PBE0-D3(BJ) on r²SCAN+rVV10 geometries predicts that the reaction Si-O + HF → Si-F + H-O of one molecule with one Si-O bond in H-free amorphous silicon oxycarbide with 9 at.% C (Si$_{42}$C$_{10}$O$_{64}$ model) (site selected as typical, Si–O distance 1.61 Å, first shell of 4 O for the attacked Si and 2 Si for the leaving O, Si–O–Si = 122°) (remark: the glass is a bond-switching model; the attacked bond doesn't fully break) has a calculated gap of the cell at Γ (at the transition state) of 6.71 eV and a calculated gap of the cell at Γ (in the product) of 6.70 eV. HSE06 on r²SCAN geometries predicts that the recoil ejection of F from the surface of H-terminated Si(100)-(2×1) (initially one H per dimer atom) with 5.1 H atoms per nm² replaced by F (T = 0 K, cell area A = 1.18 nm², outward recoil ⊥ surface, outermost F bound to 1 surface Si) (remark: the same calculation in r2SCAN missed its lab check on differences between elements' cohesive energies) has a frozen-atom removal energy (to take neutral F far away with every atom frozen) of 5.64 eV. harmonic transition-state theory on optB88-vdW//rev-vdW-DF2 predicts that the bond-breaking step that turns adsorbed CH$_3$CHO into adsorbed CH$_3$CO plus hydrogen adatom on Co/Si-terminated CoSi$_2$(110) (remark: the same calculation in rev-vdW-DF2 missed its lab check on barriers) has a log10 of the forward rate constant in s⁻¹ (200 °C) of 5.4, a log10 of the forward rate constant in s⁻¹ (300 °C) of 6.7, a log10 of the forward rate constant in s⁻¹ (400 °C) of 7.7, a log10 of the backward rate constant in s⁻¹ (300 °C, per site at unit coverages) of 9.5 and a log10 of the reaction probability per collision from the gas (300 °C) of 0.0. PBE0-D3(BJ) gives gaseous Li(OiPr) a Li-O distance (centre to ligand) of 1.584 Å, an intrinsic atomic orbital charge on the central Li of 0.93 e and a Bader charge on the central Li of 0.91 e. RPBE//rev-vdW-DF2 predicts that SiCHCH$_2$ on the (111) surface of copper (remark: the same calculation in rev-vdW-DF2 missed its lab check) has a formation energy (against CH4(g), SiH4(g) and H2(g)) of 2.87 eV. HSE06 on r²SCAN+rVV10 geometries predicts that Pca21-phase ZrO$_2$ with yttrium on 6.25% of its cation sites, 1.56% of its O sites vacant to compensate and a further 1.56% vacant without compensation (stress-free, single Zr$_{30}$Y$_2$O$_{62}$ special quasirandom structure, collective polarization reversal through the nonpolar tetragonal intermediate) (remark: not checked against measurements) has a switching barrier of 36.5 meV per formula unit. r²SCAN+rVV10 gives a proton bound to O at the 180° domain wall on (100) in polar orthorhombic (Pca21) Hf0.5Zr0.5O2 (with the tetragonal pattern reversed and the polar layers in register, cations ordered in planes that alternate along c, charge +1, defect at (0.25, 0.75, 0.25) of the non-polar parent's cell, 3-fold O site, one defect per 51 Å² of wall) (remark: not checked against measurements; uncorrected for its images' field, which can attract the wall) a binding energy to the wall (positive if they attract) of 0.349 eV and a size of its energy difference between the two domains of 0.002 eV. RPBE gives Ti at the coincidence interface of Ru(0001) with Ta-terminated WC-type TaN(0001) (one solute atom per 1.01 nm², matched at 16:13 surface cells, rotated by 13.9°, TaN strained by 2.2% and 2.2%) (remark: not checked against measurements; an idealized interface, with no sites tried inside the TaN) a segregation energy from a substitutional site in bulk Ru (negative if bound) (most stable site) of -0.20 eV. harmonic transition-state theory on r²SCAN+rVV10//rev-vdW-DF2 gives the reaction RuO(CH2CHCHCH2)* → RuO* + CH2CHCHCH2* on Ru(10-15) (remark: the same calculation in rev-vdW-DF2 missed its lab check on barriers; the path may not begin at the reactant's pose; no saddle, as the path falls straight to the products) a log10 of the backward rate constant in s⁻¹ (300 °C, per site at unit coverages) of 5.1. ωB97M-V//ωB97X-D3(BJ) gives the gas-phase ion-pair formation e⁻ + PH2(NH2) → PH2⁺ + NH2⁻ + e⁻ (remark: not checked against measurements) a thermochemical threshold energy at 0 K of 12.28 eV. LAK ΔSCF on r²SCAN geometries predicts that a Hf atom (bonded to 6 O at 1.95 to 2.74 Å and 1 F at 2.23 Å; bonded to the added F; 3.2 Å into the orthorhombic Hf0.5Zr0.5O2 from the electrode's outer plane that the polarization points away from) at F on O's site (1.9 Å into the orthorhombic Hf0.5Zr0.5O2 from the electrode's outer plane that the polarization points away from) in a stack of orthorhombic Hf0.5Zr0.5O2 between W(001) electrodes with 6.0 more O per nm² (remark: atoms' shifts narrowly missed their lab check; one small model of the interface; the stack has a lower, rebuilt form; the shift's zero is unsure by a few tenths of an eV; the frozen core made Hf's shifts 21% too large in test molecules) has a core-level Hf 4f binding-energy shift (relative to the mean line 3 to 5.5 Å from the metal in the orthorhombic Hf0.5Zr0.5O2 without the defect) of -0.09 eV. PBE0-D3(BJ) on r²SCAN+rVV10 geometries gives one N2 molecule in Si$_2$N$_2$O glass (bottleneck in one glass model, ring made of 6 Si, 5 N and 1 O atoms, centred 1.88 Å from the nearest unperturbed host atom, closest guest–host contact N–O at 2.18 Å) (remark: not checked against measurements; a learned potential made the glass; for the intact gas, which may also react with the glass) a barrier to permeation (highest point of the easiest path through the glass, relative to the free gas) of 3.13 eV and a barrier to diffusion (highest point of the easiest path through the glass, relative to the lowest site) of 3.46 eV. LC-ωPBE-D3(BJ)/SMD//B3LYP-D4 predicts that Si-O bond breaking by H2O, with assistance from NH$_3$, in the water-solvated SiF$_3$-OSiH$_3$ cluster model of SiO$_2$ (microsolvated by 3 extra waters, 1 mol/L etchant, associative route) (remark: this method missed its lab check) has a Gibbs energy of the fourth intermediate relative to the separated reactants (adduct, 25 °C) of 1.3 kJ/mol and a Gibbs energy of the product complex relative to the separated reactants (25 °C) of -34.5 kJ/mol. ωB97M-V/SMD//B3LYP-D4 predicts that the Ge-Ge bond-breaking step in germanium etching by aqueous F⁻ (cluster model GeH(GeH$_3$)F-GeH$_3$) (microsolvated by 3 extra waters, 1 mol/L etchant, associative route) (remark: this method missed its lab check; no saddle was found, so a constrained structure stands in for it; in ωB97M-V/SMD it lies below a neighboring minimum, so is no barrier from that side) has a Gibbs energy of the first transition state relative to the separated reactants (Ge-F forms, 25 °C) of 33.1 kJ/mol. HSE06 predicts that vacant O site in amorphous In–Zn oxide (In:Zn = 2:1) (independent structural model 1 with 168 atoms) (remark: a learned potential made the glass; not checked against measurements) has a long-range migration barrier from the deepest site (charge +2) of 0.90 eV. HSE06 predicts that Pb on Hf's site in monoclinic HfO2 [P21/c] (in its lowest form at each charge) (remark: not checked against measurements) has a change in formation energy at a hydrostatic volume change of -1.5% (charge 0) of 78 meV, a change in formation energy at a hydrostatic volume change of +1.5% (charge 0) of -86 meV, a change in formation energy at -2% biaxial strain in the (001) plane (charge 0) of 102 meV, a change in formation energy at +2% biaxial strain in the (001) plane (charge 0) of -126 meV, a change in formation energy at -1% strain under uniaxial stress along [100] (charge 0) of 18 meV and a change in formation energy at +1% strain under uniaxial stress along [100] (charge 0) of -22 meV. RPBE + defect scattering theory gives an Al-site vacancy in Os$_2$Al$_3$ [No. 139] (4e sublattice of Al) (remark: not checked against measurements; spin-orbit coupling would change it) a residual resistivity in the dilute limit (averaged over directions) of 52.8 μΩ cm per at.%. HSE06 gives interstitial H in a-InGaZnO$_4$ at a reduced density of 5.53 g/cm³ (mean over 4 sites with 2 In around the hydroxyl's O) (remark: a learned potential made the glass; not checked against measurements) a lowest single-hop barrier (charge +1, the proton moves to another O) of 0.92 eV. optB88-vdW//rev-vdW-DF2 predicts that the bond-breaking step that turns adsorbed CO$_2$ into adsorbed CO plus oxygen adatom on Al/Sc-terminated Al$_3$Sc(111) (remark: not checked against measurements) has a reaction energy (each species adsorbed separately) of -1.43 eV. LDA predicts that SrTiO$_3$ perovskite (pseudomorphic (111) layer, equibiaxial strain -1%, crystal symmetry P-1, pseudocubic axis convention a ≤ b ≤ c) (remark: the same calculation in PBEsol on the r2SCAN+rVV10 structure missed its lab check) has an optical permittivity along a of 6.30, an optical permittivity along b of 6.30 and an optical permittivity along c of 6.32. HSE06 gives W substituting for Ga in 3C-GaP (remark: spin-orbit coupling matters here, and is left out; less sure for a partly filled d or f shell) a transition level above valence band (+1/0) of 1.03 eV, a transition level below conduction band (+1/0) of 1.23 eV, a transition level above valence band (0/-1) of 1.52 eV and a transition level below conduction band (0/-1) of 0.74 eV. DLPNO-CCSD(T)/CBS//B3LYP-D4 plus ωB97M-V/SMD solvation gives Si-Si scission by NH$_3$(aq) (Si model cluster: Si(SiH$_3$)(OH)$_2$-SiH$_3$) (microsolvated by 3 extra waters, 1 mol/L etchant, associative route) (remark: this method missed its lab check) a Gibbs energy barrier at 25 °C (largest rise from the reactants or any minimum reached first) of 101.3 kJ/mol and a log10 of the Eyring rate per bond in s⁻¹ (25 °C, 1 mol/L of etchant) of -5.0. ωB97M-V/SMD//B3LYP-D4 gives the third transition state in the aqueous cleavage of the Si-O bond of Si(OSiH3)2(OH)-OSiH3 (a cluster model of SiO2) by H3PO4 with H3O⁺ (3 further explicit waters, etchant at 1 mol/L, its parts already together, associative path; at this point: Si-O breaks) a Si-O Wiberg bond order (bond to the leaving group) of 0.22, an intrinsic atomic orbital charge on the central Si of 1.90 e and an intrinsic atomic orbital charge on the leaving O of -0.86 e. r2SCAN predicts that P substitution for Ti at the (131) TB of C54 TiSi$_2$ (replacing Ti at 1.4 Å from the GB plane, one solute per 0.73 nm² of boundary, axes chosen so that a < b < c) (remark: not checked against measurements) has a segregation energy from a substitutional site in bulk TiSi2 (negative if bound) of -0.42 eV.